Simulation summary

formula & space group & theory & remark & energy of mixing ΔE$_{mix}$ (reference states: ZnGa$_2$Se$_4$ and ZnGa$_2$S$_4$, both in space group R3m) [meV per atom] \\
\hline
Zn2Ga4SeS7 & Pm & PET-MAD-S 1.6 (machine-learned potential) & doubtful: it includes the strain energy of another functional's geometry & -0.633 \\